DFT results

Within ωB97M-V/SMD//B3LYP-D4, the intermediate in the aqueous cleavage of the Si-N bond of Si(NHSiH3)3-NH2 (a cluster model of silicon nitride) by water (helped by F⁻) (3 further explicit waters, etchant at 1 mol/L, associative path; at this point: adduct) is found to have a WBI of the Si–N bond to the leaving group of 0.34, an IAO partial charge of the central Si of 1.71 e, a q_IAO(leaving N) of -0.77 e and a Wiberg bond index of the newly formed Si–O bond of 0.68.
Within ωB97M-V/SMD//B3LYP-D4, the third transition state in the aqueous cleavage of the Si-N bond of Si(NH2)3-NHSiH3 (a cluster model of silicon nitride) by HF2⁻ with NH4⁺ (3 further explicit waters, etchant at 1 mol/L, its parts already together, associative path; at this point: H transfer) is found to have a WBI of the Si–N bond to the leaving group of 0.40, an IAO partial charge of the central Si of 1.77 e and a q_IAO(leaving N) of -0.96 e.
Within ωB97M-V/SMD//B3LYP-D4, the first transition state in the aqueous cleavage of the Si-N bond of Si(NH2)2-NH in the ring Si(NH2)2NH(SiH2NH)2 (a cluster model of silicon nitride) by HF with H3O⁺ (3 further explicit waters, etchant at 1 mol/L, its parts already together, associative path; at this point: Si-F forms) is found to have a WBI of the Si–N bond to the leaving group of 0.91, an IAO partial charge of the central Si of 1.78 e, a q_IAO(leaving N) of -1.17 e and a Si-F WBO (bond being formed) of 0.12.
the intermediate in the aqueous cleavage of the Si-N bond of Si(NH2)-NH at a corner of the cage Si4(NH)6, whose other corners bear H (a cluster model of silicon nitride) by water (3 further explicit waters, in pure water, associative path; at this point: adduct) was studied in ωB97M-V/SMD//B3LYP-D4, where its WBI of the Si–N bond to the leaving group equals 0.45, its IAO partial charge of the central Si equals 1.69 e, its q_IAO(leaving N) equals -0.94 e and its Wiberg bond index of the newly formed Si–O bond equals 0.55.
Within ωB97M-V/SMD//B3LYP-D4, the first intermediate in the aqueous cleavage of the Si-N bond of SiH2(NH2)-NHSiH3 (a cluster model of hydrogen-rich nitride or polysilazane) by acid hydrolysis with H3O⁺ (3 further explicit waters, etchant at 1 mol/L, associative path; at this point: adduct) is found to have a WBI of the Si–N bond to the leaving group of 0.78, an IAO partial charge of the central Si of 1.24 e, a q_IAO(leaving N) of -1.17 e and a Wiberg bond index of the newly formed Si–O bond of 0.40.
Within ωB97M-V/SMD//B3LYP-D4, the second transition state in the aqueous cleavage of the Si-N bond of Si(NHSiH3)3-NH2 (a cluster model of silicon nitride) by NH2O⁻ (3 further explicit waters, etchant at 1 mol/L, associative path; at this point: H transfer) is found to have a WBI of the Si–N bond to the leaving group of 0.52, an IAO partial charge of the central Si of 1.69 e and a q_IAO(leaving N) of -0.88 e.
Within ωB97M-V/SMD//B3LYP-D4, the third transition state in the aqueous cleavage of the Si-N bond of Si(NH2)3-N(CH3)SiH3 (a cluster model of SiCN) by acid hydrolysis with H3O⁺ (3 further explicit waters, etchant at 1 mol/L, associative path; at this point: 2 H transfers) is found to have a WBI of the Si–N bond to the leaving group of 0.70, an IAO partial charge of the central Si of 1.71 e and a q_IAO(leaving N) of -1.02 e.
the first transition state of the Si-N bond-breaking wet-etch reaction between aqueous H2SO4 and Si(OH)3-NH2 (SiN_x cluster model) (3 further explicit waters, etchant at 1 mol/L, its parts already together, associative path; at this point: Si-O forms and H transfer) was studied in ωB97M-V/SMD//B3LYP-D4, where its WBI of the Si–N bond to the leaving group equals 0.50, its IAO partial charge of the central Si equals 1.88 e, its q_IAO(leaving N) equals -0.78 e and its Si-O WBO (bond being formed) equals 0.24.
the fourth transition state in the aqueous cleavage of the Si-N bond of SiF3-N(SiH3)2 (a cluster model of silicon nitride) by water (helped by NH3) (3 further explicit waters, etchant at 1 mol/L, associative path; at this point: Si-N breaks and H transfer) was studied in ωB97M-V/SMD//B3LYP-D4, where its WBI of the Si–N bond to the leaving group equals 0.38, its IAO partial charge of the central Si equals 1.97 e and its q_IAO(leaving N) equals -1.11 e.
Within ωB97M-V/SMD//B3LYP-D4, the first intermediate in the aqueous cleavage of the Si-N bond of Si(OH)3-N(SiH3)2 (a cluster model of silicon nitride) by HF with acetic acid (3 further explicit waters, etchant at 1 mol/L, its parts already together, associative path; at this point: adduct) is found to have a WBI of the Si–N bond to the leaving group of 0.70, an IAO partial charge of the central Si of 1.87 e, a q_IAO(leaving N) of -1.33 e and a Wiberg bond index of the newly formed Si–F bond of 0.46.
the first transition state in the aqueous cleavage of the Si-N bond of Si(NHSiH3)2(NH2)-NH2 (a cluster model of silicon nitride) by water (helped by H2PO4⁻) (3 further explicit waters, etchant at 1 mol/L, associative path; at this point: Si-O forms) was studied in ωB97M-V/SMD//B3LYP-D4, where its WBI of the Si–N bond to the leaving group equals 0.52, its IAO partial charge of the central Si equals 1.72 e, its q_IAO(leaving N) equals -0.77 e and its Si-O WBO (bond being formed) equals 0.25.
Within ωB97M-V/SMD//B3LYP-D4, intermediate 1 for Si-N scission in Si(NH2)2(OH)-NHSiH3 (Si3N4 cluster model) by aqueous NH2O⁻ (3 further explicit waters, etchant at 1 mol/L, associative path; at this point: adduct) is found to have a WBI of the Si–N bond to the leaving group of 0.72, an IAO partial charge of the central Si of 1.73 e and a q_IAO(leaving N) of -1.18 e.
Within ωB97M-V/SMD//B3LYP-D4, the second transition state in the aqueous cleavage of the Si-N bond of Si(NHSiH3)2(OH)-NHSiH3 (a cluster model of silicon nitride) by HF with acetic acid (3 further explicit waters, etchant at 1 mol/L, its parts already together, associative path; at this point: Si-N breaks) is found to have a WBI of the Si–N bond to the leaving group of 0.16, an IAO partial charge of the central Si of 1.85 e and a q_IAO(leaving N) of -0.99 e.
the second transition state in the aqueous cleavage of the Si-N bond of Si(NHSiH3)(OH)2-NHSiH3 (a cluster model of silicon nitride) by F⁻ (3 further explicit waters, etchant at 1 mol/L, associative path; at this point: H transfer) was studied in ωB97M-V/SMD//B3LYP-D4, where its WBI of the Si–N bond to the leaving group equals 0.50, its IAO partial charge of the central Si equals 1.83 e and its q_IAO(leaving N) equals -1.04 e.
Within ωB97M-V/SMD//B3LYP-D4, the fourth transition state in the aqueous cleavage of the Si-N bond of Si(NH2)(OH)2-N(SiH3)2 (a cluster model of silicon nitride) by HF2⁻ (3 further explicit waters, etchant at 1 mol/L, associative path; at this point: Si-N breaks) is found to have a WBI of the Si–N bond to the leaving group of 0.15, an IAO partial charge of the central Si of 1.91 e and a q_IAO(leaving N) of -1.17 e.
the second intermediate minimum along the reaction coordinate for Si–N scission by H2SO4 in the water-solvated silicon nitride model cluster Si(NH2)3-N(SiH3)2 (3 further explicit waters, etchant at 1 mol/L, its parts already together, associative path; at this point: adduct) was studied in ωB97M-V/SMD//B3LYP-D4, where its WBI of the Si–N bond to the leaving group equals 0.67, its IAO partial charge of the central Si equals 1.74 e, its q_IAO(leaving N) equals -1.35 e and its Wiberg bond index of the newly formed Si–O bond equals 0.71.